Computed values

Q: What does r2SCAN+SOC give for Cs3KSe2 (space group P-4m2)?
A: The spin splitting ΔEVB is 0.00 meV and the SOC-induced conduction-band spin splitting is 0.00 meV.

When Zn2In2O5 (phase not stated) is measured, the band gap is 2.9 eV (3.6e+20 carriers per cm³).
Task: estimate the HSE06 result for Zn2In2O5 (space group R3m).
Answer: calculated bandgap 2.46 eV

Task: estimate the r2SCAN+U result for CuMg14ZnO16 (space group Pmmm).
Answer: ⟨V_Bader⟩(Cu) 8.7 Å3, ⟨V_Bader⟩(Mg) 4.5 Å3, ⟨V_Bader⟩(Zn) 8.6 Å3 and ⟨V_Bader⟩(O) 13.7 Å3

Q: What does r2SCAN+rVV10 shifted to the HSE06 gap give for C20H40N4P2 (space group P-1)?
A: The refractive index n (λ → ∞) is 1.69, the ε∞ is 2.86, the real part of the complex refractive index at 589 nm is 1.73, the Δn(λ → ∞) is 0.083, the birefringence Δn at 589 nm is 0.101 and the Abbe number (νd) is 25.

Task: estimate the r2SCAN+rVV10 result for TlCrGeTe3 (space group P2_1/m).
Answer: N(EF) including spin-orbit coupling 0.10 per eV per atom

Task: estimate the r2SCAN result for SrPd6Cu6 (space group Immm).
Answer: E_f -0.23 eV per atom

Q: What does r2SCAN give for alpha-Ta3P (remark: metallic, and in good metals electrons carry most of the heat)?
A: The bulk/shear modulus ratio is 2.39, the compressional wave velocity is 4.95 km/s, the speed of sound (transverse waves) is 2.57 km/s, the vm is 2.87 km/s, the T_Debye is 338 K and the κL,min is 0.88 W/mK.

Task: estimate the r2SCAN+rVV10 result for Ca3ZnP (space group Pnma).
Answer: conduction-band effective mass along b 0.23 m_0, electron effective mass along a 2.7 m_0 and electron effective mass me* along the c direction 2.7 m_0

Q: What does r2SCAN give for ScRuPtAl (space group Pmmm)?
A: The unscreened Drude ħω_p is 3.24 eV, the minimum Drude plasma frequency over polarization directions is 2.84 eV, the lowest plasmon excitation energy is 15.82 eV, the −ε1/ε2 at 633 nm is 0.02, the solar absorptivity of the opaque material is 45 % and the luminous transmittance of a 10 nm thick film is 23 %.

Q: What does r2SCAN give for Ca2Au5Ga3 (space group Cmc2_1)?
A: The per-atom electron population of the occupied Au(5d) states is 9.7, the normalized first moment of the occupied Au 5d projected density of states about EF is -4.88 eV, the per-atom electron population of the occupied Ga(4s) states is 1.5, the normalized first moment of the occupied Ga 4s projected density of states about EF is -6.43 eV, the per-atom electron population of the occupied Ga(4p) states is 2.6 and the normalized first moment of the occupied Ga 4p projected density of states about EF is -3.28 eV.

Q: What does r2SCAN give for BaSr2Ga2Al3 (space group P6_3/mmc)?
A: The cell volume per atom is 26.2 Å³ per atom.

Q: What does r2SCAN+rVV10 give for CaLaY2Bi4 (space group P2/m)?
A: The imaginary part of the interband dielectric function at 0.5 eV is 6.6, the imaginary part of the interband dielectric function at 0.75 eV is 22, the imaginary part of the interband dielectric function at 1 eV is 16, the imaginary part of the interband dielectric function at 1.25 eV is 13, the imaginary part of the interband dielectric function at 1.5 eV is 10 and the imaginary part of the interband dielectric function at 2 eV is 8.4.